First-principles data

compound, space group, system, theory, result
ScHf2Al3, Imma, -, PBEsol, N(E) within ~0.4 eV of EF 0.760 states/eV per atom
Hf₂ZrIr₉, P4/mmm, -, r2SCAN, N(E) within ~0.4 eV of EF 0.693 states/eV per atom
LaScPd₆, P4/mmm, "Sc_La⁰ defect, 32-atom cell", optB86b-vdW, N(E) within ~0.4 eV of EF 0.564 states/eV per atom
Cr2GaC MAX phase, P63/mmc, -, mBEEF, N(E) within ~0.4 eV of EF 0.764 states/eV per atom
Ru₂Rh, P3̄m1, -, PBEsol, N(E) within ~0.4 eV of EF 1.003 states/eV per atom
Zr₅AgSn₃, P6₃/mcm, "V_Zr⁰ defect (14-fold site), 36-atom cell", PBEsol, N(E) within ~0.4 eV of EF 0.765 states/eV per atom
CaYPd₅Si₂, P4/mmm, -, r2SCAN+rVV10, N(E) within ~0.4 eV of EF 0.441 states/eV per atom
MnFe₂ZnN, P4/mmm, "Cd_Fe defect, 1 in 12", mBEEF, N(E) within ~0.4 eV of EF 0.620 states/eV per atom; spin polarisation near the Fermi level -36.95 %; net spin magnetisation per cell 40.73 Bohr magnetons; highest spin magnetic moment among all atomic sites 3.043 Bohr magnetons